DFT results

Task: estimate the GW (G0W0 from r2SCAN) result for In2S3 (R-3c).
Answer: computed maximum bandgap in the neighbourhood of the Fermi energy 1.371 eV and computed gap between the highest occupied and lowest unoccupied levels 1.371 eV
In experiments on In2S3 (I41/amd), the band gap is 2.1 eV.

Task: estimate the DD-r2SCANH result for a F dopant on a N site in pyrite-type PtN2 (site fraction 1/16) (remark: doubtful: the moment doesn't fit the electron count, so bands are partly filled on this k-mesh).
Answer: computed maximum bandgap in the neighbourhood of the Fermi energy 0.325 eV, computed gap between the highest occupied and lowest unoccupied levels 0.000 eV, total spin moment m_s of the cell 1.5 Bohr magnetons and largest atomic spin magnetic moment 0.638 Bohr magnetons

Q: What does HSE06 give for a Mo dopant on a Nb site in NbOI3 (C2) (site fraction 1/6)?
A: The computed maximum bandgap in the neighbourhood of the Fermi energy is 1.470 eV, the computed gap between the highest occupied and lowest unoccupied levels is 1.470 eV and the total spin moment m_s of the cell is 1 Bohr magnetons.

Task: estimate the CAM-B3LYP result for Lu substituting for La in La2Sn2O7 (Fd-3m) (1 in 8).
Answer: computed maximum bandgap in the neighbourhood of the Fermi energy 7.507 eV and computed gap between the highest occupied and lowest unoccupied levels 7.507 eV
Experiment gives undoped La2Sn2O7 (cubic, Fd-3m) an optical gap of 3.93 eV (hydrothermal powder, 13 nm crystallites, from absorption edge, UV-vis diffuse reflectance).